DFT results

Within HSEsol, lanthanum zirconate pyrochlore is found to have a theoretical energy band gap of 5.57 eV.
the Zn₂BaO₃(310) surface (Cmc2₁, orthorhombic) was studied in r2SCAN, where its E_surf equals 0.90 J/m².
GaY₃N (Pm3̄m, cubic) was studied in r2SCAN, where its phonon-limited resistivity at 300 K along the most conductive direction (r2SCAN, with any spin-orbit correction) equals 26.91 μΩ cm.
SnLa₂O₅ (Pnma, orthorhombic) (temperature: 300) was studied in HSE06, where its BTE-calculated κ_latt in the direction of easiest heat flow at 300 K (DFT-HSE06) equals 7.89 W/(m·K), its κ_L,avg (300 K, isotopically pure, BTE, HSE06) equals 5.09 W/(m·K), its HSE06-BTE ratio of four-phonon to total scattering for heat-conducting modes at T = 300 K equals 4.9 %, its phonon MFP at 50% of cumulative κ_L at 300 K from the HSE06 Boltzmann transport equation equals 68.2 nm, its aa component of the lattice thermal conductivity tensor at 300 K (phonon Boltzmann equation, DFT-HSE06) equals 3.75 W/(m·K) and its κ_ph,b (300 K, HSE06 BTE) equals 7.89 W/(m·K).